Calculated properties

1. hexagonal SnTi2Hf3B8 in P-6m2: r²SCAN phonon-limited resistivity at 300 K along the best direction 8.34 μΩ cm, ratio of the highest to the lowest resistivity by direction 2.15, phonon-limited resistivity at 77 K by Ziman's formula in r2SCAN 1.05 μΩ cm, rise of the phonon-limited resistivity with temperature at 300 K in r2SCAN 0.448 % per K, Drude lifetime of the electrons at 300 K in r2SCAN 33.8 fs, plasma energy in r2SCAN 3.78 eV